Simulation summary

r2SCAN meta-GGA predicts that Cu on C's site in 3C-SiC (space group F-43m) (charge +2, 1 unpaired electron) (remark: rough, as its electronic state depends on the k-points) has a minimum copper–silicon separation r_min of 2.15 angstrom, a bond-stretching force constant k between Cu and its nearest Si neighbor of 11.8 eV/Å², a distance between Cu and its 2nd closest neighboring Si atom of 2.16 angstrom, a radial Cu–Si force constant k_r (2nd closest neighbouring Si atom) of 10.3 eV/Å², an interatomic distance r(Cu–Si) to the 3rd through 4th closest Si atoms of 2.23 angstrom and a spring constant for stretching between copper and the 3rd to 4th closest silicon atoms of 7.9 eV/Å².